DFT results

The (101) surface of AgTlI2 (space group I4/mcm) (11.1 Å film) was studied in PET-MAD-S 1.6 (machine-learned potential), where its surface energy equals 0.14 J/m2.
Within hybrid DFT (HSE06), Bi-site Ge (GeBi) in Bi2Al4O9 (space group Pbam) (substitution level 1/4) is found to have a unit-cell parameter a of 7.753 Å, a lattice parameter b of 8.016 Å, a c lattice constant of 5.701 Å, a ⟨d_NN⟩ (dopant site, 4-fold coordination) of 1.935 Å and a volumetric strain based on volume per atom of -1.046 %.
Within r2SCAN+D3(BJ)-ATM, In-site Sn (SnIn) in LaPd6In (space group P4/mmm) (substitution level 1/4) is found to have a computed energy gap between occupied and unoccupied states of 0.000 eV.
A neutral native O interstitial (O(i)) in YCd2BiO6 (space group R3) (30-atom host supercell, chemical potentials taken from the elemental phases) was studied in hybrid DFT (HSE06) (remark: doubtful: it includes the strain energy of another functional's geometry), where its formation energy E_f equals 1.50 eV.